According to r²SCAN+U, Ba3FeO4 [R-3c] has a shear modulus of 34.7 GPa, a Young's modulus of 90.3 GPa, a Poisson ratio of 0.30, a density of 5.86 g/cm³, a hydrostatic bulk modulus of 74.7 GPa and a universal anisotropy index of 0.39.
At the r2SCAN meta-GGA level, Al6Sr2Ba [P6/mmm, #191] shows a volume of 29 Å³ per atom.